First-principles data

Zr6CB5 (C2/m) (on the lattice of Zr6CN5) was studied in PBEsol, where its theoretical band gap equals 0.00 eV. RbPbI2Br (P4/mmm) (at 3 GPa) was studied in PET-OMAD-S (machine-learned potential) (remark: without LO-TO splitting), where its highest zone-center phonon frequency equals 158 cm⁻¹. Within PBE, tetragonal K2SnBr6 (P4/mnc) (+2.4% biaxial strain in the (001) plane) is found to have a strain normal to the (001) plane of -2.289 %. Within PBEsol, a sheet of Ga6TeSe2S3 (uniaxial strain of -0.8% parallel to the shortest primitive vector) is found to have a mean electron effective mass of 0.19 electron masses. zinc chromite (ZnCr2O4) (No. 141) ((001) plane strained biaxially by +2.25%) was studied in PBE, where its largest spin moment on one atom equals 2.523 μB. Within PET-OMat-S (machine-learned potential), Sc4GaN5 (No. 12) ((100) plane strained biaxially by +2%) is found to have an energy relative to the unstrained cell of 10.97 meV/atom and a mean in-plane stress, positive in tension of 7.535 GPa. A sheet of boron nitride (BN) (+0.75% equibiaxial in-plane strain) was studied in PBE, where its electron affinity equals 1.25 eV. Within PBE, InBSbAs (No. 160) (remark: doubtful) is found to have a mean Fermi velocity of 11.15 10⁵ m/s. ScAl3O6 (No. 8) ((100) plane strained biaxially by -0.5%) was studied in rigid-ion Morse (force field), where its volume equals 9.7 Å³ per atom. Within LDA, zinc germanium nitride (ZnGeN2) (No. 46) (remark: doubtful) is found to have a density of states within about 0.2 eV of the Fermi level of 0.038 states/eV per atom. Within PBEsol, Ni3AuIn2 (No. 107) is found to have a volume of 15.6 Å³ per atom. Within LDA, L12 TiPt3 (Pm-3m) (remark: without LO-TO splitting) is found to have a highest zone-center phonon frequency of 182 cm⁻¹. BST50 (BaSrTi2O6) (No. 123) (-0.8% axial strain in the [110] direction) was studied in CHGNet 0.3.0 (machine-learned potential), where its energy relative to the unstrained cell equals 0.549 meV/atom and its uniaxial stress, positive in tension equals -1.724 GPa. Within PET-MAD-S 1.6 (machine-learned potential), Ta2WGe6 (No. 21) is found to have a volume of 15.6 Å³ per atom. Within EAM (force field), PtAgCu4 (No. 6) is found to have a bulk modulus of 105 GPa. Within LDA, TiSn2Se6 (No. 12) ([010] axis strained by -1.5%, remaining dimensions unchanged) is found to have a density of states within about 0.2 eV of the Fermi level of 0.322 states/eV per atom.